- VMn$_{2}$Zn (space group P4/mmm, no. 123): GGA-PBEsol (remark: doubtful) N(E) within ~0.4 eV of E$_{F}$ 0.607 states/eV per atom, spin polarisation near the Fermi level -42.42 %, largest atomic spin magnetic moment 1.880 μ_B